When 2H-AlCuO2 [P63/mmc] (at 3 GPa) is calculated with PBE+SOC, the electron effective mass m* is 0.66 m₀.